hybrid DFT (HSE06) run on 4H-silicon carbide, chlorine-on-carbon substitution next to a vanadium-on-silicon substitution, 4H polytype, charge 0, spin 1, on the quasi-cubic site of C and the quasi-cubic site of Si, about Cs symmetry, nucleus: C with 3 Si at 1.84 Å and 1 V at 1.98 Å, 1.98 Å from the atom with the most spin, mean of 3 alike finished: A_iso(¹³C) = -10.8 MHz, ¹³C anisotropic hyperfine parameter b (A∥ = a + 2b) = 1.53 MHz, integrated spin magnetization in the atom's Voronoi volume = -0.001 electrons, PAW-sphere s spin population of the atom = -0.003 electrons, net p-electron spin within the atom's projector augmented-wave sphere = -0.015 electrons
PBEsol on HSE06 geometries run on carbon (C) [Fd-3m, No. 227], beryllium-vacancy complex, charge -2, spin 1, about C3v symmetry, nucleus: C with 3 C at 1.51 to 1.52 Å, with the most spin, mean of 3 alike finished: A_iso(¹³C) = 106 MHz, ¹³C anisotropic hyperfine parameter b (A∥ = a + 2b) = 22.6 MHz, integrated spin magnetization in the atom's Voronoi volume = 0.426 electrons